Computed values

Formula & Symmetry & Functional & Formation energy [eV/atom] \\
\hline
Mo2AsS2 & P21/m & r²SCAN & -0.7 \\
Bi$_{4}$SnS$_{7}$ & Cm, No. 8 & r²SCAN+rVV10 & -0.4 \\
MgAl$_{2}$TeSe$_{3}$ & P1, No. 1 & r²SCAN+rVV10 & -1.0 \\
La$_{2}$CePuN$_{4}$ & P2/m, No. 10 & r²SCAN & -1.6 \\
Ru$_{2}$CrSi & P4/mmm, No. 123 & r²SCAN & -0.4 \\
CrCo$_{5}$ & Cm, No. 8 & r²SCAN & 0.2 \\
CaLaGa$_{3}$O$_{7}$ & Cmm2, No. 35 & r²SCAN & -2.7 \\
Mn$_{2}$Co & I4/mmm, No. 139 & r²SCAN & -0.2 \\
CaLa$_{3}$Ag$_{2}$ & Pmc2$_{1}$, No. 26 & r²SCAN & -0.2 \\
Mg$_{3}$CuAg$_{4}$ & I4/mmm, No. 139 & r²SCAN & -0.1 \\
SrAu$_{3}$Al$_{2}$ & Cmcm, No. 63 & r²SCAN & -0.7 \\
BaCu$_{9}$Sn$_{4}$ & I4/mcm, No. 140 & r²SCAN & -0.2 \\
Y$_{2}$GaSn & P2$_{1}$/m, No. 11 & r²SCAN & -0.8 \\
CaNiFeO(PO4)2 & Pnma & r²SCAN+U & -2.3 \\
TiNbAs & Pmmn, No. 59 & r²SCAN & -0.7 \\
Zr$_{3}$CoIr$_{2}$Ga$_{2}$Al & Amm2, No. 38 & r²SCAN & -0.8 \\
Ba$_{3}$SrIr$_{2}$O$_{9}$ & P$\bar{3}$m1, No. 164 & r²SCAN & -2.1 \\
CsTl & Fddd, No. 70 & r²SCAN & -0.2 \\
Cr5Mn4 & I4/mmm & r²SCAN & 0.0 \\
Ni2CoGe & P4/mmm & r²SCAN & -0.1 \\
ScHf$_{2}$Si$_{2}$ & P4/mbm, No. 127 & r²SCAN & -0.8 \\
RbBiCuBr$_{6}$ & P1, No. 1 & r²SCAN+rVV10 & -0.9 \\
La$_{2}$Pt$_{3}$AuSb$_{4}$ & P$\bar{4}$m2, No. 115 & r²SCAN & -0.9 \\
SrSnSe$_{2}$ & P2$_{1}$/m, No. 11 & r²SCAN+rVV10 & -1.4 \\